{"compound": "monoclinic HfO2", "system": "hafnium-site tantalum next to oxygen-site carbon, charge +3, on the O site with 3 Hf at 2.04 to 2.14 Å, atom: O with 1 C at 1.52 Å, 1 Ta at 2.11 Å and 2 Hf at 2.33 to 2.51 Å, 1.5 Å from the defect", "method": "PBEsol ΔSCF on r²SCAN geometries", "remark": "such values missed their lab check", "core-level O 1s binding-energy shift (relative to the same site in the perfect crystal) [eV]": 2.22, "core-level O 1s binding-energy shift (relative to the mean over O's sites in the perfect crystal) [eV]": 1.98}